First-principles data

crystal  symmetry  system  theory  result
MgPtAl2  Cmcm  (130) surface  DFT-r2SCAN  E<sub>surf</sub> 1.2 J/m²
tetragonal Ag<sub>2</sub>ZnSiTe<sub>4</sub>  #82  O in an interstitial position (O<sub>i</sub>)  the study of a defect in DD-RSH-CAM (in r2SCAN+rVV10's lattice)  defect acceptor level above the VBM (DD-RSH-CAM) 1.38 eV; DD-RSH-CAM depth of the defect's deepest level from the nearer band edge 0.57 eV
Sn4SI6  C2/m  (201) surface  r2SCAN+rVV10  E<sub>surf</sub> 0.2 J/m²
tetragonal Mg<sub>2</sub>CdZnO<sub>4</sub>  #121  -  a fit to the RPA's screening (on r2SCAN's bands)  screening wave vector 1.35 Å⁻¹